Q: What does PBE+D3(BJ) give for 9R Li [R-3m] (remark: doubtful: it includes the strain energy of another functional's geometry)?
A: The energy relative to the fcc structure is 5.04 meV/atom.

Q: What does LDA (VWN) give for dhcp Al [P63/mmc] (started as P63/mmc) (remark: doubtful: it includes the strain energy of another functional's geometry)?
A: The energy relative to the fcc structure is 15.00 meV/atom.